Computed values

| Formula | Space group | System | Theory | Remark | Result |
|---|---|---|---|---|---|
| YAG (Y3Al5O12) | Ia-3d | Mo on Y's site | r2SCAN with HSE06 band edges | - | transition level above valence band (0/-1) 5.44 eV; transition level below conduction band (0/-1) 0.82 eV |
| Hg<sub>2</sub>Te<sub>3</sub>Zn | Cc | nitrogen substituting for tellurium, site 4a at 0.12 0.43 0.36 | r2SCAN+rVV10 with HSE06 band edges | - | transition level above valence band (0/-1) 0.01 eV; transition level below conduction band (0/-1) 0.65 eV |
| O<sub>15</sub>Pd<sub>5</sub>Sr<sub>6</sub> | C2 | hydrogen at an interstitial site | r2SCAN with HSE06 band edges | - | transition level above valence band (+1/0) 1.71 eV; transition level below conduction band (+1/0) 0.84 eV; transition level above valence band (0/-1) 2.33 eV; transition level below conduction band (0/-1) 0.22 eV |
| monoclinic zirconium oxide | P2<sub>1</sub>/c | carbon substituting for oxygen neighboring hydrogen at an interstitial site | DFT-HSE06 | C_O–H_i(+7) may not be converged; C_O–H_i(+5) may not be converged | transition level above valence band (+7/+5) 2.14 eV; transition level below conduction band (+7/+5) 3.07 eV |